Within r²SCAN+rVV10, a 6-atom Al cluster on the hydroxylated α-Al2O3(0001) surface (bridging OH density 15.3 nm⁻²) (before reaction with the surface) (remark: this method missed its lab check; rests on an intact structure that is metastable against reacting with the surface; the flat form isn't level) is found to have an energy of the heaped or upright form less the flat-lying form of -1.58 eV.
Cu_6/TiN(100) (clean surface) (before reaction with the surface) was studied in RPBE (remark: the same calculation in r2SCAN+rVV10 missed its lab check; the flat form isn't level), where its energy of the heaped or upright form less the flat-lying form equals -0.51 eV.
Mg_3 cluster on the clean distorted cubic TaN(100) surface (before reaction with the surface) was studied in RPBE (remark: the same calculation in r2SCAN+rVV10 missed its lab check; a soft, vacancy-free slab, unlike the real crystal), where its energy of the heaped or upright form less the flat-lying form equals 0.88 eV.
Within PBEsol, an adsorbed Ru cluster of 3 atoms on alpha-cristobalite SiO2 (101) having 4.9 Si-CH3 terminations per nm² (before reaction with the surface) (remark: the same calculation in r2SCAN+rVV10 missed its lab check; rests on an intact structure that is metastable against reacting with the surface; the flat form isn't level) is found to have an energy of the heaped or upright form less the flat-lying form of -1.05 eV.
Within r²SCAN+rVV10, Ti_2 cluster on monolayer MoS2 (before reaction with the surface) (remark: this method missed its lab check; rests on an intact structure that is metastable against reacting with the surface) is found to have an energy of the heaped or upright form less the flat-lying form of 1.96 eV.
a 5-atom Ru cluster on Pt(111) (unreacted with the surface) was studied in r²SCAN+rVV10 (remark: this method missed its lab check), where its energy of the heaped or upright form less the flat-lying form equals 0.54 eV.
Ni_5 on monolayer h-BN (before reaction with the surface) was studied in r²SCAN+rVV10 (remark: this method missed its lab check), where its energy of the heaped or upright form less the flat-lying form equals -1.59 eV.
a 4-atom Ti cluster on monolayer WSe2 (unreacted with the surface) was studied in r²SCAN+rVV10 (remark: this method missed its lab check), where its energy of the heaped or upright form less the flat-lying form equals -0.53 eV.
Ta_6 cluster on monolayer WS2 (before reaction with the surface) was studied in rev-vdW-DF2 (remark: the same calculation in r2SCAN+rVV10 missed its lab check; rests on an intact structure that is metastable against reacting with the surface; the flat form isn't level), where its energy of the heaped or upright form less the flat-lying form equals -3.98 eV.
Within PBEsol, Ni_4 supported on bare W2N(001) with the tetragonal β-Mo2N structure (before reaction with the surface) (remark: the same calculation in r2SCAN+rVV10 missed its lab check; rests on an intact structure that is metastable against reacting with the surface; the surface is metastable, as it has a lower form) is found to have an energy of the heaped or upright form less the flat-lying form of 1.90 eV.
Within PBEsol, a 4-atom In cluster on Cu(100) (unreacted with the surface) (remark: the same calculation in r2SCAN+rVV10 missed its lab check) is found to have an energy of the heaped or upright form less the flat-lying form of 0.80 eV.
a 2-atom Al cluster on the bare m-HfO2(-111) surface (before reaction with the surface) was studied in PBEsol (remark: the same calculation in r2SCAN+rVV10 missed its lab check; the heaped form may be barely stable, or a saddle), where its energy of the heaped or upright form less the flat-lying form equals 0.93 eV.